* Sr6ThO8 (Cmmm): DFT-r2SCAN formation energy -3.14 eV/atom
* tetragonal As2KNiV (P4/nmm, No. 129): DFT-r2SCAN maximum local magnetic moment 1.30 μ_B, magnetic polarization J 0.00 T, unsigned degree of spin polarisation at E_F 0.0 %, ferromagnetic stabilization energy relative to the lowest competing magnetic order -69 meV per magnetic atom
* monoclinic AgAlP2Se6 (P2/c, No. 13): r2SCAN+rVV10 atomic volume 23.6 Å3/atom
* monoclinic NaPb2RbS3 (Cc, No. 9): r2SCAN+rVV10 formation energy -0.91 eV/atom
* trigonal MgN2Zn2 (P-3m1, No. 164): DFT-r2SCAN high-frequency dielectric constant ε_∞ (r2SCAN) 7.13
* tetragonal AlIrPtSiU (P4/nmm, No. 129): the Hubbard-I limit (on PBEsol, with multiplets scaled as the lanthanides' are) valence of the f ion in the Hubbard-I limit 4, valence-band-to-f charge-transfer energy in the Hubbard-I approximation 0.4 eV
* CaPtAl2 (Cmcm): DFT-r2SCAN net magnetic moment μ 0.00 μ_B/atom
* tetragonal KMo2O8Y (P422, No. 89): DFT-r2SCAN modulus of rigidity 42 GPa, E 109 GPa
* ThCr2Si2-type As2BaPd2: BEEF-vdW mass density 7.54 g cm⁻³, electronic DOS g(E_F) 0.46 per eV per atom
* Co3SeS5 (Pmn21): DFT-r2SCAN net magnetic moment μ 0.33 μ_B/atom
* CuSnF7 (I4mm): DFT-r2SCAN energy required to liberate one F2 molecule 1.28 eV per molecule, weight fraction released as F2 in the first step 6.0 %
* monoclinic Br6Ca2Th (P21/m, No. 11): DFT-HSE06 computed lowest direct bandgap 0.89 eV